Compound	Space group	Case	Method	Result	experiment
Mg1 O32 Si16	P2/m, no. 10	-	DFT-r2SCAN	density 1.98 g/cm³; energy above competing phases 87 meV/atom; cohesive energy 6.32 eV/atom	-
calcium ferrite-type NaScTiO4	-	-	r2SCAN with independent particles and HSE06's gap	Abbe number 26.1	-
ordered GeSe0.5S0.5	R3m, no. 160	temperature: 300	r2SCAN+rVV10	lattice thermal conductivity along c at 300 K by the Boltzmann equation in r2SCAN 1.20 W/(m K)	-
B2 O3	Imm2, no. 44	-	DFT-HSE06	calculated least direct gap 8.63 eV; density 3.14 g/cm³; energy above competing phases 65 meV/atom	B2 O3 (amorphous): density 1.85 g/cm³ (annealed glass)